{"formula": "Sc3Rh2", "case": "(0001) film, approximately 11 Å thick, with Hf on the outermost Sc sites", "xc": "DFT (LDA)", "vacuum work function [eV]": 3.17}
{"formula": "NbMo2", "sg": "I4/mmm", "case": "(001) face, 19.1-Å-thick slab", "xc": "optPBE-vdW", "vacuum work function [eV]": 4.10}
{"formula": "ordered Hf0.6Ti0.4S0.8Se1.2", "case": "neutral Ti vacancy defect (next to 4 S and 2 Se) in a sheet, supercell of 30 atoms", "xc": "DFT (r2SCAN)", "remark": "doubtful: the cell, or its vacuum, may be too small for this result", "vacuum work function [eV]": 6.36}
{"formula": "MoRu3Si2", "sg": "P4/mmm", "case": "(110) face, 8.1-Å-thick slab", "xc": "MS1", "vacuum work function [eV]": 4.70}
{"formula": "Y5RhPd4", "sg": "P4/mmm", "case": "(110) face, 9.8-Å-thick slab", "xc": "MS-B86bl", "vacuum work function [eV]": 3.11}
{"formula": "BaNiGe", "case": "(001) film, thickness: approx. 8 Å, indexing: ordered cell, substitution: Sn for outermost Ge", "xc": "DFT (LDA)", "vacuum work function [eV]": 4.43}
{"formula": "Ni2AgAl3", "sg": "P3m1", "case": "(11-20) surface, 8.3 Å film", "xc": "DFT (r2SCAN)", "vacuum work function [eV]": 4.28}
{"formula": "CrB-type SrGe", "case": "(001) face, 6.2-Å-thick slab", "xc": "hybrid DFT (HSE06)", "vacuum work function [eV]": 3.01}
{"formula": "AgAl3", "sg": "Pmmn", "case": "(100) face, 8.7-Å-thick slab", "xc": "DFT (r2SCAN)", "remark": "doubtful", "vacuum work function [eV]": 4.02}
{"formula": "Au3Ag8", "sg": "C2/m", "case": "(100) surface, 8.7 Å film", "xc": "HISS", "vacuum work function [eV]": 4.14}
{"formula": "VIr2", "sg": "I4_1/amd", "case": "(001) face, 17.3-Å-thick slab", "xc": "optB88-vdW", "vacuum work function [eV]": 4.78}
{"formula": "Ni3Cu", "sg": "P4/mmm", "case": "(110) face, 3.5-Å-thick slab", "xc": "hybrid DFT (HSE06)", "remark": "doubtful: the run may have ended in a false, metastable or unconverged electronic or spin state", "vacuum work function [eV]": 4.66}
{"formula": "Ti4ZnGeC2", "sg": "P-6m2", "case": "(11-20) face, 6.1-Å-thick slab", "xc": "hybrid DFT (HSE06)", "vacuum work function [eV]": 3.39}
{"formula": "MgZrPd2", "sg": "Fm-3m", "case": "(110) face, 11.4-Å-thick slab", "xc": "rVV10", "vacuum work function [eV]": 4.09}
{"formula": "BaSrPt", "sg": "P3m1", "case": "(11-20) face, 8.8-Å-thick slab", "xc": "rev-vdW-DF2", "vacuum work function [eV]": 2.68}
{"formula": "Y3AlN", "sg": "Cmcm", "case": "(110) face, 13.6-Å-thick slab", "xc": "DFT (PBEsol)", "vacuum work function [eV]": 2.78}